Simulation summary

| crystal | symmetry | system | theory | result |
|---|---|---|---|---|
| NaLiWO4 | R-3 | - | HSE06 hybrid DFT | magnetic moment 0.00 μB/atom |
| orthorhombic V$_{5}$Be$_{2}$B$_{4}$ | Immm | ISPIN = 1 | r2SCAN meta-GGA | density ρ 5.13 g/cm3; cohesive energy E$_{c}$ 5.68 eV/atom; DOS at the Fermi level 0.472 per eV per atom |